DFT results

According to HSE06, HfPdGe (No. 216) has a computed direct band gap of 2.048 eV.
At the PBEsol level, TiPd2 (No. 139) (uniaxial [001] strain of -2%) shows a volume of 14.8 Å³/atom.